Simulation summary

1. Zr2Ni6Zn in C2/m, #12: r2SCAN meta-GGA (remark: metallic, and in good metals electrons carry most of the heat) B/G 2.44, longitudinal sound velocity 5.76 km s⁻¹, shear wave velocity 2.97 km s⁻¹, vm 3.32 km s⁻¹, Debye temperature 421 K, minimal lattice thermal conductivity (k_min) 1.2 W/mK
2. La2MnIr3Si4 in P-4m2, #115: r2SCAN meta-GGA second-order elastic constant C11 205 GPa, second-order elastic constant C12 116 GPa, second-order elastic constant C13 115 GPa, second-order elastic constant C33 220 GPa, second-order elastic constant C44 77.5 GPa, second-order elastic constant C66 36.5 GPa
3. BaSrCaAu2 in C2/m, #12: r2SCAN meta-GGA electronic DOS at the Fermi energy 0.50 per eV per atom
4. Na2In2GeSe6 in Cc, #9: r2SCAN+rVV10 bulk modulus K 22 GPa